Computed values

- interstitial hydrogen close to the interface between Al<sub>2</sub>O<sub>3</sub> and GaN(0001), defect 1.3 Å deep in GaN from interface 1, gallium face (0001) in contact with Al<sub>2</sub>O<sub>3</sub>, attached to 1 N when its charge is +1 and 1 Ga when it is -1: HSE (remark: one site in one model; a metastable level; the H stays a proton, with its electrons on the stack's own atoms; this method missed its lab check) transition level above valence band of GaN (+1/0) 3.06 eV, transition level below conduction band of GaN (+1/0) 0.15 eV, transition level above valence band of amorphous Al2O3 (+1/0) 3.47 eV, transition level below conduction band of amorphous Al2O3 (+1/0) 1.97 eV
- interstitial hydrogen close to the interface between Al<sub>2</sub>SiO<sub>5</sub> and GaN(0001), 5.1 Å into the GaN from interface 2, the N face, (000-1), of GaN against Al2SiO5, bonded to 1 Ga + 1 N at charge +1, bonded to 3 Ga at charge -1: HSE (remark: one site in one model; one charge is only metastable; this method missed its lab check) transition level above valence band of GaN (+1/0) 3.64 eV, transition level below conduction band of GaN (+1/0) -0.43 eV, transition level above valence band of amorphous Al2SiO5 (+1/0) 4.59 eV, transition level below conduction band of amorphous Al2SiO5 (+1/0) 1.13 eV
- an N vacancy near the interface of Si3N4 on the polar faces of GaN, 4.0 Å into the amorphous Si3N4 from interface 2, the N face, (000-1), of GaN against Si3N4, at a site bonded to 3 Si: HISS (remark: one site in one model; not converged with the cell's size; the same calculation in HSE06 missed its lab check) transition level above valence band of GaN (+3/+1) 2.26 eV
- vacant O site near the interface of SiO<sub>2</sub> on both polar faces of GaN, SiO<sub>2</sub>/GaN interface #1 (Ga-polar, (0001)), 2.5 Å on the amorphous SiO<sub>2</sub> side, bonded to 2 Si: HSE (remark: one site in one model; a metastable level; this method missed its lab check) transition level above valence band of GaN (+1/0) 0.82 eV, transition level below conduction band of GaN (+1/0) 2.39 eV, transition level above valence band of amorphous SiO2 (+1/0) 1.87 eV, transition level below conduction band of amorphous SiO2 (+1/0) 5.60 eV
- interface-adjacent H interstitial at the coherent Al<sub>0.25</sub>Ga<sub>0.75</sub>N/GaN(0001) heterointerface, 2.5 Å into the Al0.25Ga0.75N from interface 1, the Ga face, (0001), of GaN against Al0.25Ga0.75N, bonded to 1 N at charge +1, bonded to 3 Ga at charge -1: r²SCAN (remark: one site in one model; a metastable level in HSE06; the same calculation in HSE06 missed its lab check) transition level above valence band of GaN (0/-1) 1.38 eV